Simulation summary

Calculations on Tl2MnTe2 (Ibam) with r2SCAN+rVV10 yield an electron effective mass of 0.71 mₑ.

Calculations on Ag2Pt7Y3 (R-3m) with r2SCAN yield a mean atoms-in-molecules (AIM) basin volume for Y of 15.2 Å^3, a mean atoms-in-molecules (AIM) basin volume for Pt of 20.5 Å^3 and a mean atoms-in-molecules (AIM) basin volume for Ag of 17.5 Å^3.

Calculations on In5Co (I4/mcm) with r2SCAN yield a Co 3d electron count per atom (filled states) of 8.0, an occupied Co 3d band centre relative to EF of -1.47 eV, an In 5s electron count per atom (filled states) of 1.1, an occupied In 5s band centre relative to EF of -5.28 eV, an In 5p electron count per atom (filled states) of 2.0 and an occupied In 5p band centre relative to EF of -3.49 eV.

With r2SCAN+rVV10, we obtain for Cd2PbAs2 (P-3m1) a PDOS(EF) of cadmium 4d orbitals per eV per atom of Cd of 0.00, a PDOS(EF) of lead 6s orbitals per eV per atom of Pb of 0.005, a PDOS(EF) of lead 6p orbitals per eV per atom of Pb of 0.002, a PDOS(EF) of arsenic 4s orbitals per eV per atom of As of 0.001 and a PDOS(EF) of arsenic 4p orbitals per eV per atom of As of 0.014.

With r2SCAN, we obtain for Ba2Pd4AgIn3 (P-4m2) a PDOS(EF) of barium 5d orbitals per eV per atom of Ba of 0.51, a PDOS(EF) of palladium 4d orbitals per eV per atom of Pd of 0.19, a PDOS(EF) of silver 4d orbitals per eV per atom of Ag of 0.041, a PDOS(EF) of indium 5s orbitals per eV per atom of In of 0.076 and a PDOS(EF) of indium 5p orbitals per eV per atom of In of 0.71.

With r2SCAN, we obtain for AuK2OH (P21/m) an average net Bader charge per K atom of 0.82 e, an average net Bader charge per Au atom of -0.79 e, an average net Bader charge per O atom of -1.34 e and an average net Bader charge per H atom of 0.50 e.

Calculations on AgBSe2 (C2/c) with r2SCAN yield a bulk modulus of 47 GPa.

Calculations on PuScSrO6 (P-31c) with r2SCAN yield an abs(m_spin) on Pu (SOC) of 1.06 Bohr magnetons and a total spin moment M_spin with spin–orbit coupling (SOC) of 0.96 μB per formula unit.

Calculations on Rh2RuFe (P4/mmm) with r2SCAN yield a C_abs/V of a small sphere in water (400–700 nm) of 6.5 μm²/μm³ and a C_abs/V of a small sphere in water (700–1350 nm) of 1.8 μm²/μm³.

With r2SCAN+U, we obtain for manganese(III) arsenate (MnAsO4) (P21/c) a m*_DOS (electrons) of 1.1 mₑ, an effective density of states in the conduction band at 300 K of 2.9e+19 cm⁻³, a gap to the next-higher conduction band in the same spin channel of 0.38 eV, an E_CBM(opposite spin) − E_CBM of 1.76 eV, a hole effective mass mp* of 4.5 mₑ and a valence-band density-of-states effective mass of 3.6 mₑ.

With r2SCAN, we obtain for EuAuIn (Pnma) a PDOS(EF) of europium 5d orbitals per eV per atom of Eu of 0.44, a PDOS(EF) of europium 4f orbitals per eV per atom of Eu of 0.53, a PDOS(EF) of gold 5d orbitals per eV per atom of Au of 0.062, a PDOS(EF) of indium 5s orbitals per eV per atom of In of 0.040 and a PDOS(EF) of indium 5p orbitals per eV per atom of In of 0.57.

With r2SCAN+rVV10, we obtain for rock-salt SnSb (Fm-3m) an average net Bader charge per Sn atom of 0.36 e and an average net Bader charge per Sb atom of -0.36 e.

Calculations on BiAlPd2 (P4/mmm) with r2SCAN yield a R(450 nm) of 61 %, a R(550 nm) of 62 %, a R(633 nm) of 60 % and a R(650 nm) of 61 %.

With r2SCAN, we obtain for SrMnHfN3 (P21/m) a Mn 3d electron count per atom (filled states) of 5.3, a barycentre of the filled part of the Mn 3d band referenced to the valence band edge Ev of -3.48 eV, a Hf 5d electron count per atom (filled states) of 2.0, a barycentre of the filled part of the Hf 5d band referenced to the valence band edge Ev of -3.85 eV, a N 2p electron count per atom (filled states) of 4.3 and a barycentre of the filled part of the N 2p band referenced to the valence band edge Ev of -3.74 eV.

With r2SCAN, we obtain for Pt7Sr3Si2 (R-3m) a hyperbolic spectral bandwidth Δ(ħω) of 0.00 eV and a mean imaginary dielectric constant ε₂ due to interband transitions at wavelengths of 800 to 2500 nm of 40.

Calculations on Ca2Mg3Ir2Ga (Cm) with r2SCAN yield a R(450 nm) of 54 %, a R(550 nm) of 55 %, a R(633 nm) of 57 % and a R(650 nm) of 57 %.

Calculations on Ge13Si18P (Pm) with r2SCAN yield a mean atoms-in-molecules (AIM) basin volume for Ge of 22.7 Å^3, a mean atoms-in-molecules (AIM) basin volume for Si of 19.5 Å^3 and a mean atoms-in-molecules (AIM) basin volume for P of 25.7 Å^3.

With r2SCAN, we obtain for YRhAs (P-62m) an unscreened free-electron (Drude) plasma energy of 2.85 eV, an unscreened plasma energy (minimum over polarisation directions) of 2.28 eV, a lowest plasmon frequency of 17.59 eV, a solar absorptance αs (opaque) of 54 %, a daylight transmittance of a 10 nm film of 31 % and a hyperbolic spectral bandwidth Δ(ħω) of 0.00 eV.

Calculations on AuTl5Br8 (I-4) with r2SCAN+rVV10 yield an energy above the convex hull of 42 meV/atom, an E_coh of 2.67 eV/atom, a crystallographic density Dx of 6.75 g/cc and an energy of formation including the spin-orbit interaction of -0.654 eV/atom.

With r2SCAN+rVV10, we obtain for Bi2Ca4N (I4/mmm) an average net Bader charge per Ca atom of 1.38 e, an average net Bader charge per Bi atom of -1.80 e and an average net Bader charge per N atom of -1.94 e.

With r2SCAN, we obtain for BaRu2Si2 (Fddd) a 11 component of the elastic stiffness tensor in Voigt notation of 130 GPa, a 12 component of the elastic stiffness tensor in Voigt notation of 76.4 GPa, a 13 component of the elastic stiffness tensor in Voigt notation of 107 GPa, a 22 component of the elastic stiffness tensor in Voigt notation of 215 GPa, a 23 component of the elastic stiffness tensor in Voigt notation of 78.8 GPa and a 33 component of the elastic stiffness tensor in Voigt notation of 198 GPa.

Calculations on TaFeTe2 (Cm) with r2SCAN+rVV10 shifted to the HSE06 gap yield a calculated blueshift of the absorption onset from the bandgap of 0.17 eV, an absorption threshold for vertical transitions at α = 10 μm⁻¹ of 0.35 eV, a coefficient of direct absorption for 589 nm light of 29 per μm and a theoretical maximum power conversion efficiency of a 0.5 μm thick solar cell from direct absorption of 0.2 %.

With r2SCAN+U, we obtain for Li2NiO2 (Immm) a hole eff. mass (a direction) of 2.0 mₑ, a hole mass parallel to the c-axis of 2.2 mₑ and a hole effective mass along [010] of 25 mₑ.

Calculations on Li4NaI5 (I4/mmm) with r2SCAN+rVV10 yield a heat of formation of -1.38 eV/atom.